rhombohedral BaSrIrSi (R3m) by r2SCAN+rVV10 => density of states at the Fermi level 0.89 per eV per atom
tetragonal CoNiZn₆ (I4/mmm) by DFT-r2SCAN => density of states at the Fermi level 0.29 per eV per atom
tetragonal NbVGa₂ (P4/mmm) by DFT-r2SCAN => density of states at the Fermi level 0.42 per eV per atom
monoclinic Hf₄Nb₂In₃C₃ (C2/c) by DFT-r2SCAN => density of states at the Fermi level 0.42 per eV per atom
La2GaAl (Amm2) by DFT-r2SCAN => density of states at the Fermi level 0.70 per eV per atom
orthorhombic Ca₃Pd₃Tl₂Pb (Amm2) by DFT-r2SCAN => density of states at the Fermi level 0.41 per eV per atom
hexagonal NiNb₃Se₆ (P6₃22) by DFT-r2SCAN => density of states at the Fermi level 0.34 per eV per atom
orthorhombic Sc₂HfIr₃ (Cmmm) by DFT-r2SCAN => density of states at the Fermi level 0.30 per eV per atom